First-principles data

SiB2O5 (R32); r2SCAN+rVV10; energy of formation -2.70 eV/atom
LaHgAlSe4 (Ama2); DFT-r2SCAN; theoretical band gap 1.67 eV
CaPtGe$_{2}$ (Cmcm); r2SCAN+rVV10; net moment 0.00 μB/atom
tetragonal YSi$_{2}$; anisotropic Eliashberg theory in PBEsol; superconducting temperature by anisotropic Eliashberg theory 4.7 K
IrSi$_{3}$P$_{3}$ (Cm); DFT-r2SCAN; electronic permittivity 13.34
LuIrSi (Pnma); DFT-r2SCAN; spin polarisation of the current, negative for the minority spin 0.0 %; lowest plasma frequency of any direction 1.95 eV; highest plasma frequency of any direction 2.85 eV; resistivity times mean free path 31.6 10⁻¹⁶ Ω m²; resistivity times mean free path, along the best axis 24.7 10⁻¹⁶ Ω m²; resistivity times mean free path, along the worst axis 44.9 10⁻¹⁶ Ω m²
Rb4CdSbCl3 (Pmn21); DFT-HSE06; volume 38.3 Å³/atom
NaMgPO4 (P21/c); DFT-HSE06; theoretical least direct gap 6.55 eV
Be$_{2}$(BO$_{3}$)(ClO$_{2}$) (C2); DFT-HSE06; theoretical band gap 5.30 eV
Ru3Rh3Sn2B (P-62m); DFT-PBE; net moment 0.00 μB/atom
Hf$_{2}$Zr$_{3}$Ir$_{3}$N (P6$_{3}$/mcm); a learned potential, at 300 K with vibrations, on a structure that the potential relaxed and DFT didn't; volume at 300 K with vibrations by a learned potential 16.94 Å³ per atom
Ba$_{2}$YAgO$_{5}$ (P4/mmm); DFT-r2SCAN; volume 16.8 Å³/atom